First-principles data

r²SCAN+rVV10 run on Ta2WMoSe8 (P3m1) finished: lattice parameter along the a axis = 3.379 angstrom, c-axis lattice parameter = 26.05 angstrom, calculated density = 8.209 g/cm³, mean nearest-neighbour (NN) spacing = 2.561 angstrom